DFT-r2SCAN predicts that a sheet of ZrSnSe₄ (P2/m, No. 10) (2-layer stack) has a WF of 6.10 eV.
DFT-PBEsol predicts that a (111) film of NiSi₂ (nickel disilicide) (about 9 Å thick, with platinum in place of the outermost silicon) has a WF of 5.18 eV.